{"formula": "quaternary Heusler VFeCoAl", "sg": "#216", "case": "neutral Co monovacancy, 32-atom cell", "xc": "r²SCAN", "remark": "doubtful", "density of states N(E) averaged over approximately EF ± 0.4 eV [states/eV per atom]": 0.470, "spin polarization near the Fermi level [%]": 47.06, "total spin moment per cell [Bohr magnetons]": 4.99, "largest atomic spin magnetic moment [Bohr magnetons]": 1.515}
{"formula": "Au4Pb2P3Sb", "sg": "Cm", "xc": "RPBE", "density of states N(E) averaged over approximately EF ± 0.4 eV [states/eV per atom]": 0.340}
{"formula": "NbMoO₄ (niobium molybdenum oxide)", "case": "free-standing 2D crystal", "xc": "optB88-vdW", "remark": "doubtful", "density of states N(E) averaged over approximately EF ± 0.4 eV [states/eV per atom]": 0.319}
{"formula": "ordered Hf₀.₅Ti₀.₅Ge₀.₅Si₁.₅", "sg": "#5", "case": "substitutional Sb impurity at the Ge site, 16.7% Sb", "xc": "GGA-PBEsol", "density of states N(E) averaged over approximately EF ± 0.4 eV [states/eV per atom]": 0.323}
{"formula": "ordered Sn₀.₆₂₅Ge₀.₃₇₅", "sg": "#215", "xc": "r²SCAN+rVV10", "remark": "doubtful", "density of states N(E) averaged over approximately EF ± 0.4 eV [states/eV per atom]": 0.064}
{"formula": "Ta₂W₂CN₃", "sg": "#42", "xc": "WC", "density of states N(E) averaged over approximately EF ± 0.4 eV [states/eV per atom]": 0.230, "ΔH_mix relative to TaWN₂ (Pmm2) and TaWC₂ (Pmm2) [meV atom⁻¹]": -148.5}
{"formula": "WN", "sg": "P63/mmc", "case": "Nb substituting for W (site 2 of 2), 1 in 16", "xc": "GGA-PBEsol", "density of states N(E) averaged over approximately EF ± 0.4 eV [states/eV per atom]": 0.336}
{"formula": "Pb₃C₂Ge", "sg": "#156", "xc": "GGA-PBE", "density of states N(E) averaged over approximately EF ± 0.4 eV [states/eV per atom]": 0.257}
{"formula": "MnTe", "sg": "Cmcm", "case": "I substituting for Te, 1 in 16", "xc": "GGA-PBEsol", "density of states N(E) averaged over approximately EF ± 0.4 eV [states/eV per atom]": 0.606, "total spin moment per cell [Bohr magnetons]": 0.000, "largest atomic spin magnetic moment [Bohr magnetons]": 3.748}
{"formula": "ordered Si₂.₅Ge₁.₅C", "sg": "#8", "xc": "GFN1-xTB (tight binding)", "density of states N(E) averaged over approximately EF ± 0.4 eV [states/eV per atom]": 0.058}
{"formula": "Nb3As", "sg": "Pm-3n", "xc": "GGA-PBEsol", "density of states N(E) averaged over approximately EF ± 0.4 eV [states/eV per atom]": 0.705}
{"formula": "TiAl₂ intermetallic", "sg": "#11", "xc": "GGA-PBEsol", "density of states N(E) averaged over approximately EF ± 0.4 eV [states/eV per atom]": 0.689}